In32As24P8Cl (Imm2), no spin
functional: r²SCAN+rVV10
ρ_calc: 5.37 g/cm3
cohesive energy: 3.22 eV/atom
total density of states (TDOS) at E_F: 0.161 per eV per atom

tetragonal ScTiP (P4/nmm, #129)
functional: r2SCAN
ΔH_f: -1.2 eV/atom

YAu2Si2 (I4/mmm)
functional: r2SCAN
V/N: 18 Å³/atom

monoclinic ScCo₃P₂ (C2/m, #12)
functional: r2SCAN
ΔH_f: -0.9 eV/atom

Zr2ZnGa2 (P4/mbm), (001) surface
functional: the study of adsorption in HSE06+D4 (starting from r²SCAN's structures)
adsorption energy of nitrogen from HSE06 with the D4 dispersion correction: -3.72 eV

orthorhombic PdGeS (Pca2₁, #29)
functional: r2SCAN
magnetic moment per atom: 0.0 μB/atom

monoclinic Ag₂CdSiTeS₃ (Cm, #8)
functional: r²SCAN+rVV10
ΔH_f: -0.4 eV/atom

orthorhombic CdSbI (Cmcm, #63)
functional: rev-vdW-DF2
ΔH_f: -0.3 eV/atom

C40 TiSi2 (P6222)
functional: PBEsol
elastic shear modulus: 125 GPa
Young's modulus: 295 GPa
experiment: TiSi2 (Fddd): shear modulus = 115 GPa, Young's modulus = 260 GPa

rhombohedral ZnAlSbTe (R3m, #160)
functional: r²SCAN+rVV10
ΔH_f: -0.2 eV/atom

triclinic Bi₃Nb₁₂ReO₃₆ (P1, #1)
functional: r2SCAN
remark: the magnetic order is undecided
magnetic moment per atom: 0.0 μB/atom

fluorite-type rhodium dihydride, (331) face
functional: r2SCAN
surface formation energy: 1.0 J m⁻²

orthorhombic lanthanum vanadite, (121) face, slab: large
functional: learned potential, on a structure that it relaxed and DFT didn't
adsorption energy of OH predicted by a machine-learned interatomic potential on its own optimized structure, with no DFT optimization: -1.55 eV
adsorption energy of OOH predicted by a machine-learned interatomic potential on its own optimized structure, with no DFT optimization: 1.90 eV
ΔE_ads(OH) − ΔE_ads(OOH) predicted by a machine-learning force field (MLFF) on a structure relaxed by the MLFF rather than DFT: -3.441 eV

monoclinic Pd₆CuTe (C2/m, #12)
functional: r2SCAN
elastic shear modulus: 38 GPa
Young's modulus: 105 GPa

tetragonal In₂TeS₂ (I4₁md, #109)
functional: an optimally tuned hybrid with spin-orbit coupling
theoretical band gap E_g: 3.0 eV

hexagonal SrCuP (P6₃/mmc, #194)
functional: HSE06
theoretical band gap E_g: 0.3 eV

monoclinic Zr₁₅RuSi₁₆ (C2, #5)
functional: r2SCAN
magnetic moment per atom: 0.0 μB/atom

Hf2IrN2 (P-3m1)
functional: r2SCAN
elastic shear modulus: 49 GPa
Young's modulus: 135 GPa

rhombohedral ScSbTe₃ (R3m, #160)
functional: G0W0 with spin-orbit coupling
theoretical band gap E_g: 0.5 eV

rhombohedral magnesium trifluoromethanesulfonate (R3̄, #148)
functional: the RPA on parting layers (on PBEsol's orbitals, with r²SCAN+rVV10's spacing and relaxation)
RPA exfoliation energy: 4.0 meV/Å²

Mg4SiS6 (Cc)
functional: r2SCAN
V/N: 22 Å³/atom

Ta3Mo (Immm), (010) surface
functional: r2SCAN
surface formation energy: 2.7 J m⁻²

tetragonal Sr₃Ge₂O₇ (I4/mmm, #139)
functional: r2SCAN
ρ_calc: 5.93 g/cm3
decomposition energy ΔE_d (compound minus competing phases): 76 meV per atom
cohesive energy: 5.33 eV/atom

monoclinic lithium metaplumbate (C2/c, #15), (131) face
functional: r2SCAN
ionization potential (IP): 5.9 eV

hexagonal CeIr₂B (P6₂22, #180), (112̄2) face
functional: r2SCAN
E_vac − E_F: 3.5 eV

tetragonal CrGeSbO₆ (P4₂nm, #102)
functional: the spin-polarised Bethe-Salpeter equation (on G0W0's levels from HSE06)
lowest d–d excitation energy from the Bethe–Salpeter equation: 2.01 eV

ZnBeTe2 (P-4m2), no spin
functional: HSEsol
theoretical direct gap E_g^dir: 2.68 eV
ρ_calc: 5.51 g/cm3

monoclinic Rb₂Sc₂B₂TeO₁₀ (P2₁/c, #14)
functional: HSE06 with spin-orbit coupling
HSE06+SOC band gap: 4.97 eV
spin splitting at the top of the valence band with the HSE06 hybrid functional: 0.000 meV
VBM k-linear spin-splitting strength (HSE06+SOC): 0.00 eV Å
relative weight of the Rashba component in the HSE06 valence-band-edge spin texture: 0.00 %
HSE06 spin splitting at the conduction band minimum: 0.000 meV
linear-in-k spin-splitting parameter of the conduction band edge from HSE06: 0.00 eV Å

rhombohedral BiSbTe₂S (R3m, #160)
functional: r²SCAN+D4
elastic shear modulus: 18 GPa
Young's modulus: 44 GPa

orthorhombic ordered Sr₀.₂₅Ca₀.₇₅Ag (Pmm2, #25)
functional: r2SCAN
ρ_calc: 4.74 g/cm3
decomposition energy ΔE_d (compound minus competing phases): 9 meV per atom
cohesive energy: 2.73 eV/atom
total density of states (TDOS) at E_F: 0.61 per eV per atom

La2Al7 (C2/m)
functional: r2SCAN
bulk elastic modulus: 71 GPa

hexagonal FeNiP (P6̄2m, #189)
functional: r2SCAN
ΔH_f: -0.4 eV/atom